First-principles data

Task: estimate the r²SCAN result for substitutional Ru on the Ga site (Ru_Ga) in wurtzite GaN (remark: the spin is unsure).
Answer: number of unpaired electrons per defect of charge +3 2, number of unpaired electrons per defect of charge +2 1, number of unpaired electrons per defect of charge +1 0.0, number of unpaired electrons per defect of charge 0 1, Ru site-projected magnetic moment inside the PAW augmentation sphere, defect charge +3 1.08 μ_B and Ru site-projected magnetic moment inside the PAW augmentation sphere, defect charge +2 0.61 μ_B

Q: What does r²SCAN give for a Ga atom (bonded to 4 O and 1 H; to 4 O without the defect; 1.95 Å from the defect) at interstitial H (charge -1; as H on metal; nearest metals In at 1.9 Å, Ga at 2.0 Å, Zn at 2.6 Å, Ga at 3.1 Å and Zn at 3.4 Å) in a-InGaZnO4 (remark: such values missed their lab check; a learned potential made the glass; usually not the lowest form at this charge)?
A: The ⁷¹Ga quadrupole coupling C_Q (eQV_zz/h) is 11.8 MHz and the EFG asymmetry parameter η is 0.74.

Q: What does r²SCAN give for an In atom (bonded to 5 O; 3.36 Å from the defect) at interstitial H (charge +1; as a hydroxyl; nearest metals Ga at 2.3 Å, In at 2.4 Å, Ga at 2.5 Å, Ga at 2.8 Å and In at 3.0 Å) in amorphous phase of In-Ga-Zn-O with 2:1:1 cation stoichiometry (remark: such values missed their lab check, which had only other elements; a learned potential made the glass)?
A: The quadrupole coupling constant C_Q of ¹¹⁵In is 221 MHz and the EFG asymmetry parameter η is 0.88.

Q: What does GGA-PBEsol give for the Σ51 (551)[1-10] symmetric tilt grain boundary in diamond-cubic C (remark: not checked against measurements; may not be converged)?
A: The W_sep (work of separation) is 7.99 J m⁻².

Q: What does r²SCAN+rVV10 give for Cu_6/β-Si3N4(10-10) with surface NH2 and NH densities of 4.5 and 4.5 nm⁻², respectively (most stable structure that is 3D or stands on the surface)?
A: The shortest Cu-Cu distance in the cluster is 2.26 Å, the closest contact with a surface N atom is 1.98 Å, the net atomic charge summed over the cluster, Bader method is -0.10 e, the ms of the cluster (Hirshfeld, net) is 0.0 μ_B and the cluster adhesion energy referenced to the unrelaxed gas-phase cluster in its supported shape (positive means bound) is 3.83 eV.

Q: What does r²SCAN+rVV10//rev-vdW-DF2 give for Co(CO)2(NO)(a) → Co(CO)(NO)(a) + CO(a), CoSi(100), Co/Si termination (remark: the same calculation in rev-vdW-DF2 missed its lab check; the slab's lower magnetic state isn't used)?
A: The energy barrier for the surface reaction from the adsorbed initial state is 0.08 eV.

Task: estimate the transition-state theory on r²SCAN+rVV10 result for MoF6 adsorbed on TiN(111) with F adsorbed at full coverage in the would-be N positions of the next layer (slab cell with a surface area of 0.93 nm²) (remark: not checked against measurements; includes a rearrangement of the surface).
Answer: molecular desorption activation energy from the local Arrhenius slope at 250 °C 2.02 eV, log10 of the pre-exponential factor for molecular desorption in s⁻¹ at 250 °C 15.9, log10 of the molecular desorption rate constant in s⁻¹ at 150 °C -8.2, log10 of the molecular desorption rate constant in s⁻¹ at 250 °C -3.5, log10 of the molecular desorption rate constant in s⁻¹ at 350 °C -0.4 and log10 of the molecular desorption rate constant in s⁻¹ at 450 °C 1.8

Task: estimate the r²SCAN+rVV10 on rescaled rev-vdW-DF2 geometries result for Mg-substituted PtSi(011) (Si-terminated, one Si → Mg, site depth 3.1 Å) (b < a < c setting) (remark: the same calculation in rev-vdW-DF2 missed its lab check on pure metals).
Answer: E_f(Mg_Si) with respect to solid Mg and Si -0.65 eV and energy of the impurity at this site relative to the same kind of site 5.1 Å deep (negative means more stable here) -0.11 eV